Formula & Symmetry & Functional & Result \\
\hline
orthorhombic GaS3Sc & Pnma & r2SCAN & compression modulus 37 GPa \\
monoclinic AgF6Rb2Y & P2_1/c & r2SCAN & CBM effective mass 0.59 m₀ \\
orthorhombic CGa2Ta4 & Pbam & r2SCAN & ε′(633 nm) 8.0; ε2 at 633 nm 21 \\
monoclinic AgCrS4Zr & P2_1/m & r2SCAN & magnetisation μ0M 0.24 T; spin polarisation at the Fermi level 43 % \\